rhombohedral LiPb(CO3)2 (R-3, rhombohedral) by HSE → computed E_gap 0.91 eV
orthorhombic TlVO3 (Pbcm, orthorhombic) by GW (G0W0 from r2SCAN) → computed E_gap 4.61 eV
AgSnF5 (C2/c) by GW (G0W0 from r2SCAN) → computed E_gap 5.34 eV
cubic Ba2YbSbO6 (Fm-3m, cubic) by HSE → computed E_gap 4.74 eV